Simulation summary

r²SCAN with HSE06 band edges predicts that Rh_Ta in B-Ta2O5 (remark: less sure for a partly filled d or f shell; a charge may not be stable; the host's gap is unsure) has a transition level above valence band (+2/+1) of 0.70 eV and a transition level below conduction band (+2/+1) of 4.04 eV.